DFT results

r²SCAN predicts that VPdNi$_2$Ge$_2$ (space group No. 99) has an E$_{form}$ of -0.29 eV atom⁻¹.